1. SnPbSi in #8: PET-OMAD-S (machine-learned potential) formation energy 0.23 eV/atom
2. NbNi₉Al₂ in #123, uniaxially strained by -1.5% along [100]: PET-MAD-S 1.6 (machine-learned potential) energy relative to the unstrained cell 1.443 meV/atom, uniaxial stress, positive in tension -2.702 GPa